r²SCAN gives Ti at the fcc Rh Σ7 (321)[1̄11] symmetric tilt GB (1 solute atom per 0.81 nm²) (remark: this method missed its lab check) a solute segregation energy to the lowest-energy site from a substitutional site in bulk Rh (negative if bound) of -0.02 eV.